Computed values

According to PBEsol, the silicon adatom on the rhodium/silicon-terminated (100) face of B20-type RhSi (bulk-terminated, minimum-surface-energy termination) (remark: the same calculation in r2SCAN missed its lab check on pure metals' adatoms) has an E_m (faster of two perpendicular surface axes) of 0.40 eV, an activation energy of diffusion, formation plus migration (along the faster of two perpendicular surface axes, stoichiometric crystal at 300 °C) of 1.65 eV, an activation energy for migration along the slower of two orthogonal surface axes of 0.71 eV, an activation energy of diffusion, formation plus migration (along the slower of two perpendicular surface axes, stoichiometric crystal at 300 °C) of 1.96 eV and a migration barrier counted from the lowest metastable state on its path (along the slower of two perpendicular surface axes) of 0.54 eV.
According to PBEsol, the aluminum interstitial migrating along the Σ5 (210)[001] symmetric tilt boundary in a bicrystal of CsCl-type RuAl (remark: not checked against measurements) has a migration barrier E_m, [001] direction of 1.33 eV and a migration barrier E_m, [1-20] direction of 2.93 eV.
At the RPBE level, the Rh vacancy on Rh-terminated Pnma Rh2Si(100) (bulk-terminated, minimum-surface-energy termination) (remark: the same calculation in r2SCAN missed its lab check on pure metals' adatoms; a lower form of the defect may exist) shows a hopping barrier along [010] of 0.49 eV and a total activation energy of diffusion (E_form + E_mig) in the [010] direction, stoichiometric crystal at 300 °C of 0.79 eV.
At the r2SCAN level, a silicon interstitial in zirconium disilicide in Cmcm, no. 63 (remark: this method missed its lab check on diffusion in compounds) shows a migration barrier along the a axis of 0.85 eV, an activation energy for diffusion along a (formation + migration), stoichiometric crystal at 300 °C of 3.74 eV, a b-axis migration barrier of 1.28 eV, a Q_b (formation plus migration), stoichiometric composition at 300 °C of 4.17 eV, a c-axis migration barrier of 0.99 eV and an activation energy for diffusion along c (formation + migration), stoichiometric crystal at 300 °C of 3.88 eV.